Compound; System; Method; Remark; Result
monoclinic HfO2; v_{Hf}, spin-polarized, total moment 1 μB at charge state -1 and 0 μB at charge state -2, not the lowest-energy structure but a metastable one at charge state -1; HISS; "one charge is never the lowest (negative U); such values missed their lab check"; emission linewidth at 0 K for electron capture by the -1 charge state 0.61 eV
monoclinic Ga2O3; Ag_{Ga}, on Ga bonded to 6 O at 2.00 Å on average, magnetization 2 μB per cell at charge 0 and 1 μB per cell at charge -1; DD-r²SCAN; "from an extrapolated curve; such barriers missed their lab check, and real ones can be far lower"; ΔEb for electron capture, q = 0 (classical, from potential energy curves along the configuration coordinate) 0.67 eV
gas-phase dissociation C3F8 → i-C3F7 + F; parent molecule: octafluoropropane; B2GP-PLYP-D3(BJ)//ωB97X-D3(BJ); not checked against measurements; bond dissociation energy (BDE) at 0 K 4.88 eV
HCN(a) → CH(a) + N(a) on IrAl(110)-Al/Ir; -; rev-vdW-DF2; -; "r(C···N) of the scissile bond in the transition structure 2.05 Å; rigid-slab imaginary frequency at the first-order saddle point, given as a positive number 373 cm⁻¹; q_ads(TS), net Bader charge -1.78 e; ZPVE correction to the forward barrier height -0.05 eV"
La/Al co-doped SrTiO3 perovskite (1 La replacing Sr and 1 Al replacing Ti per 4 f.u.); epitaxial (110) film at a biaxial strain of 0%, most stable of the arrangements tested, P1 structure; DD-PBE0 on r²SCAN+rVV10 geometries; "not checked against measurements; for one orientation of the dopants; its symmetry isn't settled"; computed bandgap energy 3.57 eV
SiBr2Cl(a) → SiBr2(a) + Cl(a) on the Si-terminated (110) face of Mo5Si3; -; RPBE//rev-vdW-DF2; not checked against measurements; reaction energy with each species adsorbed separately -0.84 eV
a-InGaZnO4 (low density, 5.53 g/cc); "Zn atom (neighbours O at 1.85, 1.85 and 2.11 Å; H at 1.82 Å; nearest metal Zn at 2.92 Å; 1.82 Å from the defect) at interstitial H (charge 0; as H on metal; nearest metals Zn at 1.8 Å, Zn at 1.8 Å, Zn at 2.8 Å, Ga at 3.1 Å and Ga at 3.1 Å)"; HSE06 on r²SCAN geometries; "a learned potential made the glass; the structure isn't a minimum in HSE06; the isotropic part lacks core polarization; this form is never the stable one in HSE06"; "isotropic part of the ⁶⁷Zn hyperfine interaction -30.7 MHz; principal ⁶⁷Zn HFCC (smallest in magnitude) -13.9 MHz; ⁶⁷Zn hyperfine principal value (intermediate in magnitude) -33.8 MHz; ⁶⁷Zn hyperfine tensor eigenvalue of greatest magnitude -44.5 MHz"
CH3OH on Mo(111); -; r²SCAN+rVV10//rev-vdW-DF2; the same calculation in rev-vdW-DF2 missed its lab check; "adsorption energy E_ads (negative = bound) -1.03 eV; formation energy taking CH4(g), H2O(g) and H2(g) as reference states 0.25 eV"